Crystal & Symmetry & Case & Theory & Remark & Result \\
\hline
(101) face of alpha-cristobalite SiO$_2$ carrying 4.9 hydroxyls per square nanometre as single silanols & - & N atom (in C4H13MoN2; bonded to 2 C and Mo; N-C 1.45 to 1.46 Å, N-Mo 1.89 Å) of the adsorbed product of the step O-Mo(NMe2)3* → O-MoH(NMe2)2* + MeN=CH2 (earlier: Mo(NMe2)4 binds at O-H and loses NMe2 as HNMe2), coverage = 0.61/nm2 & r2SCAN ΔSCF on r2SCAN+rVV10 geometries & its lab check passed, but had no case like this; not fully relaxed in its magnetic state; the product may have lower forms & N 1s binding energy (referenced to the vacuum level of the adsorbate-free surface, calibrated to one measured line) 404.54 eV \\
2H-MoS2 & P63/mmc & Cl on S's site, 2H polytype, at the measured lattice, charge +1, atom: Mo with 5 S at 2.39 to 2.40 Å and 1 Cl at 2.47 Å, 2.5 Å from the defect & PBEsol ΔSCF on r2SCAN geometries & such values missed their lab check, which had only other elements & ΔBE(Mo 3d) vs. defect-free bulk 0.58 eV \\
aqueous-phase attack of the H$_2$PO$_4$⁻ ion that cleaves the Si–N bond of SiF$_3$-NHSiH$_3$ (a cluster representing silicon nitride) & - & with 3 extra explicit water molecules and 1 M etchant, via an associative route & LC-ωPBE-D3(BJ)/SMD//B3LYP-D4 & this method missed its lab check & free energy of adduct intermediate IM3 with respect to the isolated reactants at 25 °C -54.9 kJ/mol; free energy of the Si–N bond-breaking transition state TS4 relative to the isolated reactants at 25 °C -13.6 kJ/mol; G(product complex) − G(separated reactants) at 25 °C -54.7 kJ/mol \\
vacancy-compensated Zn-doped wurtzite GaN (Zn on 6.25% of cation sites, vacancies on 2.08% of N sites) & - & no applied stress, one SQS realization with cell contents Ga$_{45}$Zn$_3$N$_{47}$ & r2SCAN & not checked against measurements & ε$_⊥$(0) relative to c at fixed strain 9.83; ε$_∥$(0) for E ∥ c at fixed strain 10.69 \\